{"formula": "Ga", "sg": "Fmmm", "xc": "RPBE", "DOS near E_F (about ±0.4 eV) [states/eV per atom]": 0.341}
{"formula": "Mo₃WS₄Te₄", "sg": "Pm", "case": "under biaxial strain of +1.5% in the (001) plane, other dimensions fixed", "xc": "PBE+D3(BJ)", "DOS near E_F (about ±0.4 eV) [states/eV per atom]": 0.364, "strain energy [meV/atom]": 6.073, "average of the two in-plane principal stresses (tension taken as positive) [GPa]": 3.165}
{"formula": "NbTa₃ZrHfC₆", "sg": "Cm", "case": "+2.25% strain applied along the [001] axis", "xc": "DFT-LDA", "DOS near E_F (about ±0.4 eV) [states/eV per atom]": 0.308}
{"formula": "Zr₃Hf₃CN₅", "sg": "P2/m", "xc": "DFT (PBE)", "DOS near E_F (about ±0.4 eV) [states/eV per atom]": 0.294}
{"formula": "GeSi₅C₅Sn", "sg": "Pm", "case": "under biaxial strain of -1% in the (001) plane", "xc": "PBE+D3(BJ)", "DOS near E_F (about ±0.4 eV) [states/eV per atom]": 0.116, "strain energy [meV/atom]": 2.784, "average of the two in-plane principal stresses (tension taken as positive) [GPa]": -3.343}
{"formula": "AlCo₃YSi", "sg": "P6/mmm", "xc": "DFT (PBE)", "DOS near E_F (about ±0.4 eV) [states/eV per atom]": 0.779, "energy difference ΔE with respect to the P63/mmc ordered configuration [meV/atom]": -18.50}
{"formula": "NiAuS₂", "sg": "R3̄m", "xc": "PW91", "DOS near E_F (about ±0.4 eV) [states/eV per atom]": 0.573}
{"formula": "ScB₅P₆", "sg": "Amm2", "xc": "r²SCAN+D3(BJ)", "DOS near E_F (about ±0.4 eV) [states/eV per atom]": 0.188}